formula & space group & system & functional & contrast of the reflectance between polarisations at 800 nm [points] \\
\hline
Zr2NbCN2 & P3m1 & wavelength: 800, thickness: 10 & DFT-PBEsol & 4 \\